D019 Ti3In in P63/mmc, +1% biaxial strain in the (0001) plane by SOGGA11 → D(E) averaged from about 0.2 eV below to about 0.2 eV above E_F 1.071 states/eV per atom, E(ε) − E(0) 1.465 meV per atom, average in-plane stress (tensile positive) 1.832 GPa
GaInSSe in R3m, +1.6% (0001) biaxial strain, out-of-plane dimension fixed by LDA → E(ε) − E(0) 4.429 meV per atom, average in-plane stress (tensile positive) 1.759 GPa
Pd3S in Cmcm, +1% (010) biaxial strain by MACE-MPA-0 (machine-learned potential) → E(ε) − E(0) 1.322 meV per atom, average in-plane stress (tensile positive) 1.297 GPa
ScCuTe2 in R-3m by PBEsol → bulk elastic modulus 68 GPa
Pt3Ti2S3Se7 in P3m1, pressurized to 3 GPa by rev-vdW-DF2 → D(E) averaged from about 0.4 eV below to about 0.4 eV above E_F 0.341 states/eV per atom
Cd2SeTe in R3m by r²SCAN → calculated E_g 0.59 eV
VMnGaC in P63mc by MACE-MPA-0 (machine-learned potential) (remark: without LO-TO splitting) → highest Γ-point phonon frequency 546 cm^-1
SnCaF6 in Fm-3m by r²SCAN → calculated E_g 6.59 eV